DFT results

Ca5Te3O14 in Cmce | r2SCAN meta-GGA | average net Bader charge per Ca atom 1.63 e | average net Bader charge per Te atom 3.45 e | average net Bader charge per O atom -1.32 e
Ag1 Si1 Sm1 in P-62m, hexagonal | r2SCAN meta-GGA | average net Bader charge per Sm atom 1.50 e | average net Bader charge per Ag atom -0.44 e | average net Bader charge per Si atom -1.06 e
Cu2 Mg2 Zn1 in Immm, orthorhombic | r2SCAN meta-GGA | average net Bader charge per Mg atom 1.54 e | average net Bader charge per Cu atom -1.27 e | average net Bader charge per Zn atom -0.55 e
Ga1 N1 Sr6 in C2/m, monoclinic | r²SCAN+rVV10 | average net Bader charge per Sr atom 0.79 e | average net Bader charge per Ga atom -2.64 e | average net Bader charge per N atom -2.08 e
Ca2TeSe in R-3m | r²SCAN+rVV10 | average net Bader charge per Ca atom 1.49 e | average net Bader charge per Te atom -1.45 e | average net Bader charge per Se atom -1.52 e
Dy2 O2 S1 in P-3m1, trigonal | r2SCAN meta-GGA | average net Bader charge per Dy atom 2.11 e | average net Bader charge per O atom -1.41 e | average net Bader charge per S atom -1.40 e
Ba1 La1 N4 in C2, monoclinic | r2SCAN meta-GGA | average net Bader charge per Ba atom 1.38 e | average net Bader charge per La atom 1.79 e | average net Bader charge per N atom -0.79 e
C24H44N2O4 in P-1 | r²SCAN+rVV10 | average net Bader charge per C atom 0.25 e | average net Bader charge per H atom 0.04 e | average net Bader charge per O atom -1.25 e | average net Bader charge per N atom -1.31 e
C1 Nb1 Sn1 Zr1 in P-3m1, trigonal | r2SCAN meta-GGA | average net Bader charge per Zr atom 1.59 e | average net Bader charge per Nb atom 1.28 e | average net Bader charge per Sn atom -0.83 e | average net Bader charge per C atom -2.04 e
Al8 Co2 Rh1 in Immm, orthorhombic | r2SCAN meta-GGA | average net Bader charge per Co atom -3.77 e | average net Bader charge per Rh atom -3.65 e | average net Bader charge per Al atom 1.40 e
Ce2 K1 Li1 Se4 in Cmcm, orthorhombic | r²SCAN+rVV10 | average net Bader charge per K atom 0.83 e | average net Bader charge per Li atom 0.87 e | average net Bader charge per Ce atom 1.80 e | average net Bader charge per Se atom -1.33 e
Cl6 Cr1 In2 Zn1 in Cm, monoclinic | r²SCAN+U+rVV10 | average net Bader charge per Zn atom 1.18 e | average net Bader charge per In atom 0.81 e | average net Bader charge per Cr atom 1.39 e | average net Bader charge per Cl atom -0.70 e
B3 Ir2 in C2/m, monoclinic | r2SCAN meta-GGA | average net Bader charge per Ir atom -0.44 e | average net Bader charge per B atom 0.29 e
Mn2Ru3Ga in Cmmm | r2SCAN meta-GGA | average net Bader charge per Mn atom 0.72 e | average net Bader charge per Ru atom -0.62 e | average net Bader charge per Ga atom 0.43 e
Pu1 S2 in P4/nmm, tetragonal | r2SCAN meta-GGA | average net Bader charge per Pu atom 1.85 e | average net Bader charge per S atom -0.93 e
Ba2SrGa2O6 in I4/mmm | r2SCAN meta-GGA | average net Bader charge per Ba atom 1.54 e | average net Bader charge per Sr atom 1.60 e | average net Bader charge per Ga atom 1.87 e | average net Bader charge per O atom -1.40 e
At3 Sr1 in P21/m, monoclinic | r²SCAN+rVV10 | average net Bader charge per Sr atom 1.51 e | average net Bader charge per At atom -0.50 e
Co3 Mg2 Si1 in P63/mmc, hexagonal | r2SCAN meta-GGA | average net Bader charge per Mg atom 1.60 e | average net Bader charge per Co atom -0.81 e | average net Bader charge per Si atom -0.75 e
La9 O5 Sb5 in P4/n, tetragonal | r²SCAN+rVV10 | average net Bader charge per La atom 1.75 e | average net Bader charge per Sb atom -1.75 e | average net Bader charge per O atom -1.39 e
ScNi2Ga2 in I4/mmm | r2SCAN meta-GGA | average net Bader charge per Sc atom 1.64 e | average net Bader charge per Ni atom -0.66 e | average net Bader charge per Ga atom -0.16 e
Fe1 Pd5 Se1 in P4/mmm, tetragonal | r2SCAN meta-GGA | average net Bader charge per Fe atom 0.87 e | average net Bader charge per Pd atom -0.14 e | average net Bader charge per Se atom -0.19 e
C1 Ga1 Ti6 in R-3, rhombohedral | r2SCAN meta-GGA | average net Bader charge per Ti atom 0.67 e | average net Bader charge per Ga atom -1.60 e | average net Bader charge per C atom -2.39 e
BaIn2Br6 in R3 | r²SCAN+rVV10 | average net Bader charge per Ba atom 1.61 e | average net Bader charge per In atom 1.14 e | average net Bader charge per Br atom -0.65 e
Co1 V3 Zr2 in Amm2, orthorhombic | r2SCAN meta-GGA | average net Bader charge per Zr atom 1.11 e | average net Bader charge per V atom -0.27 e | average net Bader charge per Co atom -1.42 e
Dy(IO3)3·2H2O in P-1, triclinic | r²SCAN+rVV10 | average net Bader charge per Dy atom 2.32 e | average net Bader charge per H atom 0.63 e | average net Bader charge per I atom 2.72 e | average net Bader charge per O atom -1.18 e
La2YCoBi in P4/mmm | r²SCAN+rVV10 | average net Bader charge per La atom 0.95 e | average net Bader charge per Y atom 1.54 e | average net Bader charge per Co atom -1.62 e | average net Bader charge per Bi atom -1.81 e
Ag1 Ba1 Ga1 in C2/m, monoclinic | r2SCAN meta-GGA | average net Bader charge per Ba atom 1.19 e | average net Bader charge per Ag atom -0.70 e | average net Bader charge per Ga atom -0.49 e
C11H11N3O7 in P-1, triclinic | r²SCAN+rVV10 | average net Bader charge per C atom 0.80 e | average net Bader charge per H atom 0.34 e | average net Bader charge per O atom -1.24 e | average net Bader charge per N atom -1.29 e
B1 Se3 V1 in R-3, rhombohedral | r²SCAN+rVV10 | average net Bader charge per V atom 1.42 e | average net Bader charge per B atom 0.70 e | average net Bader charge per Se atom -0.71 e
Ba1 Cu1 Mg1 Sn2 in I-4m2, tetragonal | r2SCAN meta-GGA | average net Bader charge per Ba atom 1.25 e | average net Bader charge per Mg atom 1.48 e | average net Bader charge per Cu atom -0.30 e | average net Bader charge per Sn atom -1.21 e
Sr2PdAg2 in C2/m | r2SCAN meta-GGA | average net Bader charge per Sr atom 1.35 e | average net Bader charge per Pd atom -1.01 e | average net Bader charge per Ag atom -0.84 e
MgZrPdCu in F-43m | r2SCAN meta-GGA | average net Bader charge per Mg atom 1.56 e | average net Bader charge per Zr atom 1.53 e | average net Bader charge per Pd atom -1.92 e | average net Bader charge per Cu atom -1.18 e